BaHf4N6 in Cmcm was studied in DFT-r2SCAN, where its magnetic moment equals 0.00 μB/atom.

Within r2SCAN+rVV10, AlSiCN in Pmc21 is found to have a magnetic moment of 0.00 μB/atom.